Simulation summary

When CoLaN3 (space group C2/m, No. 12) is calculated with derived from AMSET without the carriers' screening of phonons (r2SCAN's bands fitted to HSE06's, with spin-orbit coupling), and from the phonons' Boltzmann equation (r2SCAN), the figure of merit zT at 900 K and optimal electron doping, with κl scaled from its 300 K value is 0.922.

We ran derived from AMSET without the carriers' screening of phonons (r2SCAN's bands fitted to HSE06's, with spin-orbit coupling), and from the phonons' Boltzmann equation (r2SCAN) on ordered AgIn0.5Al0.5SeS (space group C2, No. 5) and found that its figure of merit zT at 900 K and optimal electron doping, with κl scaled from its 300 K value is 1.137.

When Be2MgTe3 (space group Cmc21, No. 36) (temperature: 900, bands: hse06, carriers: electrons, doping: 19) is calculated with derived from AMSET without the carriers' screening of phonons (r2SCAN's bands fitted to HSE06's, with spin-orbit coupling), and from the phonons' Boltzmann equation (r2SCAN+rVV10), the figure of merit zT at 900 K and optimal electron doping, with κl scaled from its 300 K value is 0.57.

We ran derived from AMSET without the carriers' screening of phonons (r2SCAN's bands fitted to HSE06's, with spin-orbit coupling), and from the phonons' Boltzmann equation (r2SCAN) on ZnSb2O4 (space group P42/mbc) and found that its figure of merit zT at 900 K and optimal electron doping, with κl scaled from its 300 K value is 0.41.

When LaKTe2 (space group R-3m, No. 166) is calculated with derived from AMSET without the carriers' screening of phonons (r2SCAN's bands fitted to HSE06's, with spin-orbit coupling), and from the phonons' Boltzmann equation (r2SCAN+rVV10), the figure of merit zT at 900 K and optimal electron doping, with κl scaled from its 300 K value is 0.665.

When Bi2Ba2O5 (space group P21/c, No. 14) is calculated with derived from AMSET without the carriers' screening of phonons (r2SCAN's bands fitted to HSE06's, with spin-orbit coupling), and from the phonons' Boltzmann equation (r2SCAN), the figure of merit zT at 900 K and optimal electron doping, with κl scaled from its 300 K value is 0.176.

When hexagonal GaYO3 (space group P63cm, No. 185) is calculated with derived from AMSET without the carriers' screening of phonons (r2SCAN's bands fitted to HSE06's, with spin-orbit coupling), and from the phonons' Boltzmann equation (r2SCAN), the figure of merit zT at 900 K and optimal electron doping, with κl scaled from its 300 K value is 0.0517.

We ran derived from AMSET without the carriers' screening of phonons (r2SCAN's bands fitted to HSE06's, with spin-orbit coupling), and from the phonons' Boltzmann equation (r2SCAN) on Co2CaO4 (space group Pnma, No. 62) and found that its figure of merit zT at 900 K and optimal electron doping, with κl scaled from its 300 K value is 0.0472.

We ran derived from AMSET without the carriers' screening of phonons (r2SCAN's bands fitted to HSE06's, with spin-orbit coupling), and from the phonons' Boltzmann equation (r2SCAN) on CaSc2O4 (space group Pnma) and found that its figure of merit zT at 900 K and optimal electron doping, with κl scaled from its 300 K value is 0.076.

When ordered Mg0.5Zn0.5O (space group P3m1, No. 156) is calculated with derived from AMSET without the carriers' screening of phonons (r2SCAN's bands fitted to HSE06's, with spin-orbit coupling), and from the phonons' Boltzmann equation (r2SCAN), the figure of merit zT at 900 K and optimal electron doping, with κl scaled from its 300 K value is 0.0181.

We ran derived from AMSET without the carriers' screening of phonons (r2SCAN's bands fitted to HSE06's, with spin-orbit coupling), and from the phonons' Boltzmann equation (r2SCAN+rVV10) on Li2ZnSnS4 (space group Pc) and found that its figure of merit zT at 900 K and optimal electron doping, with κl scaled from its 300 K value is 0.122.

We ran derived from AMSET without the carriers' screening of phonons (r2SCAN's bands fitted to HSE06's, with spin-orbit coupling), and from the phonons' Boltzmann equation (r2SCAN) on La2BaO4 (space group Fd-3m, No. 227) and found that its figure of merit zT at 900 K and optimal electron doping, with κl scaled from its 300 K value is 0.1193.